* methyl-terminated amorphous SiO2 with residual OH (2.8 Si-CH3 and 1.4 OH per nm²), a model of SiOCH, reaction O-H* + Ru(PhEt)(Et-chd) → O-Ru(PhEt)(Et-chd·H)* (Ru(PhEt)(Et-chd) = (1-ethyl-1,4-cyclohexadiene)(ethylbenzene)ruthenium) at a full inhibitor layer of butylphosphonic acid (bound by BuPO3H2 + OH* → PC4H10O3* + H2O; 0.7 per nm²), 1.45 nm² cell, gas at 10 Pa: transition-state theory on r²SCAN+rVV10 (remark: not checked against measurements; one patch of a glass that a learned potential made; the product can fall back, so it assumes a further step that takes 1 s; the slab may have a lower form; with estimated vibrations) log10 of the net rate per site in s⁻¹ at 150 °C, ignoring competing reactions -17.9, log10 of the net rate per site in s⁻¹ at 250 °C, ignoring competing reactions -17.6, log10 of the net rate per site in s⁻¹ at 350 °C, ignoring competing reactions -17.3